{"formula": "HfZrB₄", "sg": "Pmmm, no. 47", "case": "1/1 superlattice", "xc": "RPA@r2SCAN", "heat of formation [eV/atom]": -1.05}
{"formula": "Ge₂Si", "sg": "P3̄m1, no. 164", "case": "biaxially strained by +0.75% in the (0001) plane", "xc": "MS2", "ΔE vs. the undeformed cell [meV/atom]": 1.399, "mean in-plane stress (negative in compression) [GPa]": 1.476}
{"formula": "Cs2SF4Cl2", "sg": "I4/m", "xc": "PBEsol+D3(BJ)", "orientationally averaged electronic relative permittivity ε_r,∞": 2.525, "zero-frequency electronic refractive index (directional average)": 1.589, "birefringence n_∥ − n_⊥ relative to the optic axis": 0.192}
{"formula": "NiAs-type AlP", "sg": "P63/mmc", "case": "at 4 GPa", "xc": "PBEsol", "frequency of the lowest Γ-point optical mode (negative values denote imaginary frequencies) [1/cm]": 208.1}
{"formula": "corundum-type Ga₂O₃", "case": "biaxially strained by +1% in the (101̄0) plane", "xc": "PBEsol", "frequency of the lowest Γ-point optical mode (negative values denote imaginary frequencies) [1/cm]": 146.4, "average κ_L at room temperature [W/m·K]": 12.44, "κ_L perpendicular to c at room temperature [W/m·K]": 11.71, "phonon thermal conductivity along the c-axis at room temperature [W/m·K]": 13.91, "lattice thermal conductivity (κ_xx + κ_yy + κ_zz)/3 at room temperature with one isotope per element [W/m·K]": 12.53, "experiment": "unstrained Ga2O3 (β, C2/m): thermal conductivity 21 W/(m K)"}
{"formula": "InGaN2", "sg": "P-4m2", "xc": "MS2", "remark": "doubtful: it includes the strain energy of another functional's geometry", "alloy formation enthalpy from the F4̄3m parent compounds GaN and InN [meV/atom]": 37.46}
{"formula": "PtSnO", "sg": "P3m1, no. 156", "xc": "r2SCAN+rVV10", "DOS near E_F (about ±0.2 eV) [states/eV per atom]": 0.328, "average electron speed at the Fermi level [10⁵ m/s]": 3.512}
{"formula": "LiLa₂NbO₆", "sg": "P2₁/c, no. 14", "xc": "PET-OMAD-S+D3(BJ) (machine-learned potential)", "average volume per atom [Å^3/atom]": 12.7}